DFT results

compound, symmetry, case, theory, remark, result
elementary step CH2CCH* + * → CHCCH* + H* on Mo(111), -, -, optB88-vdW//rev-vdW-DF2, not checked against measurements, "surface reaction energy ΔE, each adsorbate in its own cell -0.11 eV"
α-cristobalite SiO2(101) with 4.9 Q3 silanols (single Si-OH) per nm², -, "reaction O-Ta(NMe2)4* + H2O → O-Ta(NMe2)3(OH)* + HNMe2 (co-reactant's ligand exchange; following O-H* + Ta(NMe2)5 → O-Ta(NMe2)4* + HNMe2; the grafted Ta is bonded to one O of the surface), 1.63 nm² cell", ωB97M-V//r²SCAN+rVV10, not checked against measurements, "adsorption energy before reaction (negative if bound) -0.65 eV; energy of the separated products relative to the separated reactants -0.40 eV; E(separated products, best site found) − E(separated reactants) -0.60 eV; E(adsorbed products) − E(separated reactants), before desorption -1.45 eV; desorption energy of the gaseous product 1.05 eV"
reaction of SiH3-OH with HF in water that breaks the Si-O bond, -, "3 further explicit waters, etchant at 1 mol/L, associative path", ωB97M-V/SMD//B3LYP-D4, "this method missed its lab check; no saddle was found, so a constrained structure stands in for it", "ΔG(TS3, Si–O cleavage) vs. separated reactants at 25 °C 10.9 kJ/mol"
gaseous S2⁻, -, "doublet, anion of: disulfur", ωB97X-D3(BJ), -, ZPE correction 0.039 eV; harmonic frequency 632 cm⁻¹
ZrB2, P6/mmm, "W migration by the vacancy mechanism, on Zr's site, paired with a vacancy of Zr", RPBE on r²SCAN geometries, not checked against measurements; may not be converged with the cell's size, solute–vacancy binding enthalpy at 0 K (positive when the pair is bound) 0.66 eV
clean Cu(111) surface versus an a-SiO2 surface with 4.1 OH groups per nm², -, "initial uptake of (cyclopentadienyl)tris(dimethylamido)hafnium after the inhibitor 3-hexyne (100 Pa; a full layer wherever it stays), precursor at 10 Pa", transition-state theory on optB88-vdW//r²SCAN+rVV10 (no better than guessing on published processes), "r2SCAN+rVV10 missed its lab check on sticking probabilities; first steps on ideal surfaces, not a film's selectivity; one patch of a glass that a learned potential made; the slab has a lower form; this approach missed its lab check on selectivity; uptake on Cu(111) is rough", log10[uptake rate on Cu(111) / uptake rate on SiO2] at 150 °C -0.1; log10[uptake rate on Cu(111) / uptake rate on SiO2] at 250 °C -0.8; log10[uptake rate on Cu(111) / uptake rate on SiO2] at 350 °C -1.6
TS2 for cleavage of the In–P bond of the InP model cluster InCl2(H2O)-PH2 by HBr in water, -, "3 further explicit waters, etchant at 1 mol/L, its parts already together, a path on which the metal first binds the new group; at this point: H transfer", ωB97M-V/SMD//B3LYP-D4, -, WBI of the In–P bond to the leaving group 0.73; partial charge on the central In from IAO population analysis 0.98 e; IAO charge on the leaving P 0.03 e
a-InGaZnO (In:Ga:Zn = 1:3:6), -, "Ga atom (bonded to 5 O at 1.88 to 2.10 Å), defect-free, quenched sample 2", LAK on r²SCAN geometries, "such values missed their lab check; a learned potential made the glass; the sign means little, as η is near 1", C_Q (e²qQ/h) of ⁷¹Ga -19.5 MHz
bare Pt(111), -, "HfCl4 adsorbed on a full inhibitor layer of acetic acid (bound by AcOH → C2H3O2* + ½ H2; 7.2 per nm²), 1.67 nm² cell", rev-vdW-DF2//r²SCAN+rVV10, not checked against measurements, energy change on adsorption of the intact molecule (negative if bound) -0.28 eV
δ-phase ZnCl2(100), -, "reaction Zn* + 2 Cl* + CH3CN(g) → Zn vacancy + ZnCl2(CH3CN)(g) at a top Zn atom (originally bonded to 4 Cl), 1.82 nm² cell", ωB97M-V//r²SCAN+rVV10, not checked against measurements, ΔE_rxn per atom removed (overall reaction) 1.89 eV
In2O3 in the amorphous phase, -, "H atom (of a hydroxyl; nearest O at 0.995 and 1.71 Å; its O has In at 2.17 Å (which has 6 O), In at 2.35 Å (6 O)) at interstitial H (charge +1; as a hydroxyl; nearest metals In at 2.4 Å, In at 2.4 Å, In at 2.8 Å, In at 2.9 Å and In at 3.3 Å)", LAK on r²SCAN geometries, "such values missed their lab check, which had only other elements; a learned potential made the glass", C_Q(²H) 0.204 MHz; electric field gradient asymmetry parameter 0.09
wurtzite GaN with Zn on 8.33% of the cation sites and Nb on 4.17% of the cation sites, -, "stress-free, one quasi-random Ga42Zn4Nb2N48 cell, single domain", DFT-LDA, the same calculation in r2SCAN+rVV10 missed its lab check, "piezoelectric strain coefficient d33 3.4 pm/V; piezoelectric strain coefficient d31 -1.7 pm/V; piezoelectric strain coefficient d15 -3.4 pm/V; film piezoelectric modulus d33,f under substrate clamping, along c 2.45 pm/V"
"AlN(0001), with three F for every four top Al atoms", -, "etch step *AlF2 + HF(g) → *AlF2-F + H (on 1 N) (HF splitting its H-F bond), 1.00 nm² cell", HSE06-D3(BJ)//r²SCAN+rVV10, not checked against measurements; the polar slab has an unscreened field, activation energy E_a with respect to the adsorbed reactant state 1.34 eV; barrier height relative to the separated reactants -0.28 eV
elementary step cyclo[C(C(CH)(CH3))CHCHC(CH2)CHCH]* -> cyclo[C(C(C)(CH3))CHCHC(CH2)CHCH]* + H* on the Ru(10-11) surface, -, -, RPBE//rev-vdW-DF2, not checked against measurements, "surface reaction energy ΔE, each adsorbate in its own cell -0.25 eV"
a free-standing (110) film of 4 cation layers cut from rutile (P42/mnm) TiO2, -, "2×1 cell, with 1 H2O taken up on each face per 38 Å² cell", LDA on r²SCAN+rVV10 geometries, the same calculation in r2SCAN+rVV10 missed its lab check, "γ_surf (mean of both faces, relative to the crystal and free H2O at 0 K) 0.3 J m⁻²; integral adsorption energy per H2O, starting from the uncovered film (negative for exothermic uptake) -1.195 eV"
Ni + Kr system (two neutral atoms in free space), -, "lowest electronic state found, head-on collision, by centre-of-mass energy", scalar-relativistic ωB97M-V, not checked against measurements, distance of closest approach at 1 eV 2.065 angstrom; distance of closest approach at 3 eV 1.771 angstrom; distance of closest approach at 10 eV 1.510 angstrom; distance of closest approach at 30 eV 1.271 angstrom; distance of closest approach at 100 eV 1.010 angstrom; distance of closest approach at 300 eV 0.800 angstrom
"(11-20)-cut slab of B4 (wurtzite, P63mc) GaN with 10 cationic layers and vacuum on both sides", -, with 3 HF taken up on each face per 29 Å² cell, one-shot HSE06 on r²SCAN+rVV10 orbitals and geometries, not checked against measurements; some molecules are loosely bound and turn easily; sensitive to the arrangement of H; the k-mesh can miss a band edge, E_vac − E_CBM(bulk) at the surface with the higher vacuum level 5.15 eV; electron affinity measured from the bulk E_C to the lower of the two surface vacuum levels 3.89 eV
orthorhombic BaZn5, Cmcm, "r2SCAN structure, axes c < b < a", PBEsol + Boltzmann transport with a constant mean free path, not checked against measurements, "transverse Lorentz-force magnetoresistance Δρ/ρ (mean over three axes, B × MFP = 100 T nm) 3.9 %; transverse Lorentz-force magnetoresistance Δρ/ρ (mean over three axes, B × MFP = 1000 T nm) 78 %; three-axis-averaged longitudinal orbital magnetoresistance at Bλ = 100 T·nm 1.5 %; three-axis-averaged longitudinal orbital magnetoresistance at Bλ = 1000 T·nm 24 %"
polar o-HfO2 with 6.25% of the cations replaced by Mg and 3.12% of the O sites left vacant as compensation, -, "(001) film at +2% biaxial strain, one quasi-random Hf30Mg2O62 cell, single domain, axis 1 the long one and 3 along the polarization as counted from fluorite", GGA-PBEsol, not checked against measurements, piezoelectric stress coefficient e33 -1.38 C m⁻²; piezoelectric stress coefficient e31 -2.01 C m⁻²; piezoelectric stress coefficient e32 -1.33 C m⁻²; piezoelectric stress coefficient e15 -0.32 C m⁻²; piezoelectric stress coefficient e24 0.48 C m⁻²
orthorhombic Rh8Zn5B4, Cmmm, "r2SCAN structure, axes c < a < b", LAK, -, ⟨v_F⟩ 6.01 ×10⁵ m/s
the second intermediate in the aqueous cleavage of the Si-N bond of Si(OH)3-NH2 (a cluster model of silicon nitride) by F⁻, -, "2 further explicit waters, etchant at 1 mol/L, associative path; at this point: adduct", B3LYP-D4/C-PCM, -, Si–N distance to the leaving group 1.971 angstrom; Si–F distance to the incoming group 1.723 angstrom; new bond–leaving group bond angle 174 °
F–Si(100)(2×1) with one Si–F bond per dimer atom, -, "surface Si atom (bonded to 3 Si, and to Cl of the adsorbate; 1.5 Å below the adsorbate-free surface's top heavy atom) beside reacted BCl3 (split into BCl2F (with F from the slab, with no bond to the surface) and Cl (on Si)), coverage 0.85 per nm²", r²SCAN+rVV10, other products may be lower, minimum bond distance r_min(Si–Si) 2.35 angstrom; maximum Si–Si bond length 2.42 angstrom; Si–Cl bond length to the adsorbate 2.06 angstrom
amorphous HfO2 surface with an OH density of 6.7 nm⁻², -, "MoO2Cl2 adsorbed on a full inhibitor layer of butylphosphonic acid (bound by BuPO3H2 + OH* → PC4H10O3* + H2O; 3.3 per nm²), less one molecule per cell,, 1.19 nm² cell", transition-state theory on rev-vdW-DF2//r²SCAN+rVV10, not checked against measurements; one patch of a glass that a learned potential made; with estimated vibrations, "Arrhenius activation energy E_a,des for desorption of the intact molecule, T = 400 °C 0.76 eV; log10 k_des (k_des in s⁻¹) for desorption of the intact molecule at 250 °C 10.8; log10 k_des (k_des in s⁻¹) for desorption of the intact molecule at 400 °C 12.4"
cyclo[CCCHCHCH] adsorbed on Al-terminated γ-TiAl(110), -, -, RPBE//rev-vdW-DF2, the same calculation in rev-vdW-DF2 missed its lab check, "E_f (vs. CH4(g), H2(g)) 6.89 eV"